Relaxed structures from a DFT study of Ca on Ga's site next to Sn on Ga's site in GaN (P63mc)

They can include metastable forms and reference structures, such as a clean host or a free molecule. Learned potentials proposed many of the starting structures, and made any amorphous part.

A periodic cell (CaGa148N150Sn), relaxed in HSEsol:
300
Lattice="15.8109 0 0 -7.9054 13.6926 0 0 0 15.4283" pbc="T T T"
Ga 9.465 1.831 0.001
Ga -3.178 7.319 0.001
Ga 3.177 7.321 0.003
Ga 4.734 10.019 0.003
N 6.347 1.834 1.941
N 9.481 1.831 1.942
N 12.624 1.829 1.938
N 3.249 1.871 1.913
N -1.597 4.584 1.938
N 1.584 4.569 1.942
N 4.758 4.578 1.937
N 7.908 4.568 1.939
N 11.064 4.566 1.938
N -3.17 7.305 1.942
N -0.001 7.304 1.937
N 3.168 7.306 1.945
N 6.328 7.3 1.938
N 9.485 7.298 1.939
N -4.739 10.017 1.941
N -1.583 10.04 1.939
N 1.581 10.041 1.938
N 4.743 10.034 1.945
N 7.901 10.021 1.937
N -6.32 12.681 1.913
N -3.164 12.781 1.939
N 0 12.781 1.939
N 3.16 12.78 1.937
N 6.321 12.774 1.942
N -0.082 1.873 2.108
Sn 1.588 0.908 2.574
Ga 4.8 0.908 2.578
Ga 7.917 0.911 2.576
Ga 11.054 0.912 2.571
Ga 14.171 0.903 2.605
Ga -0.021 3.707 2.605
Ga 3.181 3.701 2.575
Ga 6.334 3.658 2.573
Ga 9.487 3.654 2.571
Ga 12.644 3.654 2.568
Ga -1.588 6.402 2.571
Ga 1.582 6.401 2.571
Ga 4.749 6.4 2.573
Ga 7.906 6.389 2.572
Ga 11.066 6.388 2.571
Ga -3.155 9.119 2.576
Ga 0.001 9.129 2.568
Ga 3.159 9.13 2.575
Ga 6.318 9.118 2.573
Ga 9.485 9.117 2.573
Ga -4.71 11.82 2.578
Ga 7.872 11.826 2.575
Ga -1.574 11.863 2.569
Ga 1.581 11.865 2.568
Ga 4.734 11.86 2.571
N 4.746 0.913 4.515
N 7.905 0.911 4.514
N 11.061 0.912 4.512
N 14.21 0.902 4.545
N -0.001 3.673 4.545
N 3.161 3.651 4.515
N 6.324 3.652 4.512
N 9.485 3.652 4.511
N 12.649 3.651 4.513
N -1.584 6.396 4.512
N 1.582 6.393 4.512
N 4.744 6.392 4.511
N 7.904 6.39 4.511
N 11.066 6.391 4.511
N -3.161 9.13 4.514
N -0.001 9.13 4.508
N 3.16 9.129 4.513
N 6.323 9.127 4.511
N 9.486 9.128 4.512
N -4.742 11.864 4.515
N -1.582 11.867 4.509
N 1.579 11.866 4.508
N 4.741 11.864 4.512
N 7.905 11.868 4.515
N 1.596 0.904 4.617
Ga 6.333 1.829 5.149
Ga 9.484 1.827 5.144
Ga 4.749 4.57 5.146
Ga 7.907 4.566 5.145
Ga 11.066 4.565 5.141
Ga -3.165 7.304 5.144
Ga -0.001 7.306 5.142
Ga 3.163 7.306 5.144
Ga 6.325 7.302 5.146
Ga 9.486 7.3 5.145
Ga -4.742 10.032 5.149
Ga -1.579 10.041 5.144
Ga 1.579 10.042 5.143
Ga 4.741 10.039 5.144
Ga 7.903 10.033 5.146
Ga -3.158 12.777 5.15
Ga 0.001 12.778 5.144
Ga 3.158 12.778 5.142
Ga -0.034 1.845 5.164
Ga 3.196 1.843 5.19
Ga 12.633 1.828 5.158
Ga -1.591 4.576 5.158
Ga 1.582 4.575 5.161
Ga -6.323 12.741 5.19
Ga 6.315 12.773 5.161
N -0.004 1.828 7.096
N 3.167 1.828 7.109
N 6.324 1.826 7.084
N 9.484 1.827 7.081
N 12.644 1.826 7.093
N -1.584 4.567 7.093
N 1.583 4.566 7.096
N 4.745 4.566 7.081
N 7.905 4.565 7.082
N 11.063 4.566 7.078
N -3.165 7.304 7.081
N -0.001 7.306 7.079
N 3.163 7.304 7.08
N 6.325 7.302 7.082
N 9.485 7.303 7.082
N -4.744 10.041 7.084
N -1.581 10.042 7.081
N 1.58 10.042 7.081
N 4.743 10.039 7.08
N 7.905 10.038 7.081
N -6.324 12.774 7.109
N -3.162 12.78 7.084
N -0.001 12.779 7.081
N 3.159 12.779 7.079
N 6.324 12.777 7.096
Ga 1.575 0.916 7.732
Ga 4.751 0.91 7.727
Ga 7.907 0.912 7.715
Ga 11.062 0.91 7.714
Ga 14.227 0.914 7.729
Ga -0.003 3.653 7.729
Ga 3.167 3.66 7.725
Ga 6.326 3.653 7.716
Ga 9.486 3.652 7.714
Ga 12.642 3.655 7.714
Ga -1.582 6.396 7.714
Ga 1.58 6.397 7.715
Ga 4.743 6.392 7.716
Ga 7.905 6.39 7.716
Ga 11.066 6.39 7.714
Ga -3.161 9.128 7.715
Ga 0 9.129 7.716
Ga 3.161 9.129 7.714
Ga 6.322 9.127 7.716
Ga 9.485 9.126 7.716
Ga -4.737 11.861 7.727
Ga -1.579 11.865 7.717
Ga 1.58 11.866 7.716
Ga 4.737 11.864 7.715
Ga 7.9 11.858 7.725
N 11.06 0.909 9.647
N 12.641 3.656 9.643
N -1.581 6.398 9.647
N 1.58 6.398 9.647
N 3.161 9.129 9.65
N 4.736 11.863 9.647
N 1.576 0.915 9.671
N 4.748 0.91 9.657
N 7.905 0.912 9.65
N 14.232 0.915 9.668
N -0.001 3.648 9.668
N 3.169 3.655 9.653
N 6.325 3.653 9.652
N 9.485 3.652 9.651
N 4.743 6.391 9.652
N 7.905 6.39 9.653
N 11.066 6.39 9.651
N -3.162 9.129 9.65
N 0 9.13 9.653
N 6.323 9.127 9.652
N 9.486 9.127 9.652
N -4.739 11.864 9.657
N -1.58 11.866 9.653
N 1.58 11.866 9.652
N 7.905 11.859 9.653
Ga -0.003 1.827 10.331
Ga 3.168 1.83 10.283
Ga 6.329 1.828 10.285
Ga 9.485 1.826 10.284
Ga 12.637 1.831 10.273
Ga -1.592 4.571 10.273
Ga 1.587 4.573 10.274
Ga 4.747 4.567 10.289
Ga 7.906 4.565 10.286
Ga 11.065 4.566 10.287
Ga -3.164 7.304 10.284
Ga -0.001 7.304 10.288
Ga 3.162 7.305 10.285
Ga 6.324 7.303 10.285
Ga 9.486 7.301 10.286
Ga -4.743 10.036 10.285
Ga -1.581 10.04 10.286
Ga 1.581 10.041 10.286
Ga 4.741 10.04 10.285
Ga 7.904 10.036 10.289
Ga -6.325 12.772 10.283
Ga -3.159 12.778 10.29
Ga 0.001 12.78 10.286
Ga 3.16 12.779 10.288
Ga 6.32 12.77 10.274
N 3.183 1.835 12.212
N 6.333 1.83 12.219
N 9.48 1.829 12.218
N 12.62 1.838 12.195
N -1.606 4.582 12.195
N 1.603 4.584 12.196
N 4.75 4.569 12.225
N 7.906 4.566 12.223
N 11.062 4.567 12.224
N -3.168 7.307 12.218
N 0 7.304 12.225
N 3.167 7.307 12.219
N 6.326 7.302 12.223
N 9.485 7.301 12.223
N -4.743 10.032 12.219
N -1.581 10.041 12.224
N 1.581 10.041 12.223
N 4.741 10.035 12.219
N 7.905 10.033 12.225
N -6.322 12.757 12.212
N -3.159 12.778 12.225
N 0 12.78 12.224
N 3.161 12.779 12.225
N 6.318 12.751 12.196
N -0.003 1.827 12.295
Ga 14.169 0.88 12.832
Ga -0.002 3.72 12.832
Ga 3.163 3.66 12.846
Ga 7.898 11.862 12.846
Ga 1.625 0.887 12.853
Ga 4.758 0.913 12.85
Ga 7.908 0.913 12.855
Ga 11.058 0.915 12.858
Ga 6.328 3.653 12.855
Ga 9.486 3.651 12.856
Ga 12.647 3.652 12.852
Ga -1.588 6.397 12.858
Ga 1.586 6.398 12.86
Ga 4.744 6.394 12.855
Ga 7.905 6.39 12.854
Ga 11.067 6.39 12.856
Ga -3.161 9.126 12.855
Ga 0 9.128 12.857
Ga 3.162 9.128 12.856
Ga 6.321 9.126 12.855
Ga 9.487 9.125 12.855
Ga -4.736 11.854 12.85
Ga -1.577 11.865 12.858
Ga 1.581 11.866 12.857
Ga 4.738 11.858 12.86
N 1.81 0.781 14.747
N 13.969 0.764 14.7
N -0.002 3.952 14.7
N 4.813 0.906 14.788
N 7.907 0.909 14.792
N 11.001 0.908 14.792
N 3.166 3.663 14.791
N 6.33 3.656 14.797
N 9.482 3.655 14.796
N 12.648 3.651 14.795
N -1.61 6.449 14.792
N 1.61 6.448 14.796
N 4.749 6.395 14.795
N 7.905 6.39 14.793
N 11.062 6.391 14.796
N -3.159 9.129 14.792
N 0 9.136 14.795
N 3.159 9.13 14.793
N 6.323 9.121 14.795
N 9.485 9.121 14.797
N -4.703 11.81 14.788
N 4.708 11.813 14.796
N -1.574 11.863 14.797
N 1.574 11.863 14.795
N 7.897 11.858 14.791
Ca -0.041 1.849 15.287
Ga 3.236 1.823 15.37
Ga 6.354 1.832 15.426
Ga 12.587 1.806 15.413
Ga -1.595 4.627 15.413
Ga 1.588 4.624 15.414
Ga 4.749 4.572 15.42
Ga 7.908 4.57 15.427
Ga 11.068 4.564 15.424
Ga -0.001 7.309 15.418
Ga 6.329 7.3 15.426
Ga 9.483 7.297 15.427
Ga -4.734 10.012 15.426
Ga -1.58 10.039 15.424
Ga 1.581 10.041 15.424
Ga 7.901 10.032 15.42
Ga -6.285 12.717 15.37
Ga 6.276 12.744 15.414
Ga -3.154 12.775 15.415
Ga 0.002 12.78 15.424
Ga 3.156 12.777 15.418
